compound  space group  functional  ΔHf [eV per atom]
trigonal ZnCd2MgSe4  P3m1  DFT-PBEsol  -0.73